DFT results

* amorphous In-Ga-Zn-O (In:Ga:Zn = 1:3:2), O atom (bonded to 1 In, 1 Ga and 1 Zn; to 1 In and 2 Ga without the defect; 3.28 Å from the defect) at interstitial H (charge -1; as a hydroxyl; nearest metals Ga at 2.4 Å, Ga at 2.7 Å, Ga at 2.7 Å, Zn at 2.7 Å and Zn at 2.7 Å): HSE06 on r²SCAN geometries (remark: such values missed their lab check; a learned potential made the glass; metals trap two of the electrons, and in HSE06 such forms are almost never as stable as charge +1; includes a lasting rearrangement of the glass) ¹⁷O C_Q 4.17 MHz
* indium zinc oxide (amorphous, 5 In per 1 Zn), O atom (bonded to 3 In and 1 Zn; 2.87 Å from the defect) at an O vacancy holding one H (charge -1; as H on metal; the missing O was bonded to 3 In; nearest metals In at 1.8 Å, In at 2.1 Å, In at 2.4 Å, In at 3.4 Å and In at 3.6 Å): LAK on r²SCAN geometries (remark: such values missed their lab check; a learned potential made the glass; it may ionize in a larger cell; metals trap two of the electrons, and in HSE06 such forms are almost never as stable as charge +1; the sign means little, as η is near 1) ¹⁷O C_Q -3.23 MHz
* indium zinc oxide (amorphous, 2 In per 1 Zn), O atom (bonded to 4 In; 3.91 Å from the defect) at an O vacancy (charge 0; the missing O was bonded to 1 In and 2 Zn; nearest metals Zn at 1.7 Å, In at 1.8 Å, Zn at 2.4 Å, In at 3.5 Å and In at 3.5 Å): DFT (r2SCAN) (remark: such values missed their lab check; a learned potential made the glass; includes a lasting rearrangement of the glass; the sign means little, as η is near 1) ¹⁷O C_Q 2.41 MHz, EFG asymmetry parameter η 0.99
* amorphous In-Ga-Zn-O (In:Ga:Zn = 1:4:1), O atom (bonded to 2 In and 1 Ga; 2.98 Å from the defect) at an O vacancy holding two H (charge +2; as one H on metal and a hydroxyl; the missing O was bonded to 1 In, 1 Ga and 1 Zn; nearest metals Ga at 2.0 Å, In at 2.2 Å, Zn at 2.2 Å, Ga at 3.2 Å and Ga at 3.8 Å): HSE06 on r²SCAN geometries (remark: such values missed their lab check; a learned potential made the glass) ¹⁷O C_Q 6.83 MHz
* gallium zinc oxide (amorphous, 1 Ga per 1 Zn), O atom (bonded to 2 Ga and 1 Zn; 3.03 Å from the defect) at interstitial H (charge -1; as H on metal; nearest metals Ga at 1.6 Å, Zn at 2.1 Å, Ga at 2.9 Å, Zn at 3.0 Å and Zn at 3.3 Å): HSE06 on r²SCAN geometries (remark: such values missed their lab check; a learned potential made the glass; usually not the lowest form at this charge) ¹⁷O C_Q 5.19 MHz
* gallium zinc oxide (amorphous, 1 Ga per 2 Zn), O atom (bonded to 1 Ga and 2 Zn; 2.33 Å from the defect) at interstitial H (charge +1; as a hydroxyl; nearest metals Zn at 2.5 Å, Zn at 2.5 Å, Zn at 2.5 Å, Zn at 2.8 Å and Zn at 2.8 Å): LAK on r²SCAN geometries (remark: such values missed their lab check; a learned potential made the glass) ¹⁷O C_Q 4.07 MHz
* amorphous In-Ga-Zn-O (In:Ga:Zn = 3:2:1), O atom (bonded to 1 In and 3 Zn; 3.93 Å from the defect) at interstitial H (charge -1; as H on metal; nearest metals Zn at 1.8 Å, In at 1.9 Å, Ga at 2.6 Å, Ga at 3.0 Å and In at 3.0 Å): DFT (r2SCAN) (remark: such values missed their lab check; a learned potential made the glass; usually not the lowest form at this charge) ¹⁷O C_Q -2.07 MHz, EFG asymmetry parameter η 0.78
* gallium zinc oxide (amorphous, 5 Ga per 1 Zn), O atom (bonded to 3 Ga; to 4 Ga without the defect; 3.62 Å from the defect) at interstitial H (charge +1; as a hydroxyl; nearest metals Ga at 2.5 Å, Ga at 2.6 Å, Ga at 2.6 Å, Ga at 2.7 Å and Ga at 3.3 Å): LAK on r²SCAN geometries (remark: such values missed their lab check; a learned potential made the glass; includes a lasting rearrangement of the glass) ¹⁷O C_Q 3.93 MHz
* amorphous In-Ga-Zn oxide (In:Ga:Zn = 2:3:1), O atom (bonded to 2 Ga and 1 Zn; to 2 In and 1 Ga without the defect; 1.74 Å from the defect) at an O vacancy holding one H (charge +1; as H on metal; the missing O was bonded to 2 Ga and 1 Zn; nearest metals Ga at 1.7 Å, Ga at 1.7 Å, Zn at 2.6 Å, Ga at 3.5 Å and Zn at 3.5 Å): DFT (r2SCAN) (remark: such values missed their lab check; a learned potential made the glass; includes a lasting rearrangement of the glass) ¹⁷O C_Q 4.69 MHz, EFG asymmetry parameter η 0.52
* indium gallium oxide (amorphous, 1 In per 2 Ga), O atom (bonded to 3 Ga; 2.79 Å from the defect) at an O vacancy holding two H (charge 0; as two H on metals; the missing O was bonded to 3 Ga; nearest metals Ga at 1.9 Å, Ga at 2.3 Å, Ga at 2.7 Å, Ga at 3.0 Å and Ga at 3.3 Å): HSE06 on r²SCAN geometries (remark: such values missed their lab check; a learned potential made the glass; includes a lasting rearrangement of the glass) ¹⁷O C_Q 5.99 MHz
* indium gallium oxide (amorphous, 1 In per 5 Ga), O atom (bonded to 3 In at 2.07 to 2.09 Å), defect-free, quenched sample 3: HSE06 on r²SCAN geometries (remark: such values missed their lab check; a learned potential made the glass) ¹⁷O C_Q 4.55 MHz
* amorphous In-Ga oxide (In:Ga = 1:1), O atom (bonded to 3 In; to 4 In without the defect; 1.53 Å from the defect) at an O vacancy holding one H (charge -1; as H on metal; the missing O was bonded to 3 In and 1 Ga; nearest metals Ga at 1.9 Å, In at 2.4 Å, In at 2.6 Å, In at 2.7 Å and In at 3.1 Å): DFT (r2SCAN) (remark: such values missed their lab check; a learned potential made the glass; it may ionize in a larger cell; metals trap two of the electrons, and in HSE06 such forms are almost never as stable as charge +1; includes a lasting rearrangement of the glass) ¹⁷O C_Q 4.84 MHz, EFG asymmetry parameter η 0.69
* amorphous In-Ga-Zn-O (In:Ga:Zn = 5:1:3), O atom (bonded to 1 In, 1 Ga and 1 Zn at 1.83 to 2.13 Å), defect-free, quenched sample 5: HSE06 on r²SCAN geometries (remark: such values missed their lab check; a learned potential made the glass) ¹⁷O C_Q 4.56 MHz
* amorphous In-Zn oxide (In:Zn = 1:1), O atom (bonded to 2 In and 1 Zn; 2.58 Å from the defect) at interstitial H (charge -1; as a hydroxyl; nearest metals Zn at 2.6 Å, Zn at 2.6 Å, In at 2.7 Å, In at 2.7 Å and Zn at 3.0 Å): DFT (r2SCAN) (remark: such values missed their lab check; a learned potential made the glass; it may ionize in a larger cell; metals trap two of the electrons, and in HSE06 such forms are almost never as stable as charge +1; includes a lasting rearrangement of the glass) ¹⁷O C_Q -3.41 MHz, EFG asymmetry parameter η 0.63
* indium zinc oxide (amorphous, 1 In per 2 Zn), O atom (bonded to 3 In and 1 Zn; 2.80 Å from the defect) at an O vacancy with two H 4.1 and 4.2 Å away (charge 0; as two H on metals; the missing O was bonded to 4 In; the metals nearest to the vacant site are In at 2.3 Å, In at 2.6 Å, In at 2.6 Å, In at 2.8 Å and Zn at 3.0 Å): DFT (r2SCAN) (remark: such values missed their lab check; a learned potential made the glass) ¹⁷O C_Q 2.35 MHz, EFG asymmetry parameter η 0.44
* indium gallium oxide (amorphous, 2 In per 1 Ga), O atom (bonded to 4 In; 1.94 Å from the defect) at an O vacancy (charge +2; the missing O was bonded to 2 In and 1 Ga; nearest metals In at 2.0 Å, In at 2.1 Å, Ga at 2.4 Å, In at 2.9 Å and Ga at 3.4 Å): DFT (r2SCAN) (remark: such values missed their lab check; a learned potential made the glass; includes a lasting rearrangement of the glass) ¹⁷O C_Q -2.33 MHz, EFG asymmetry parameter η 0.75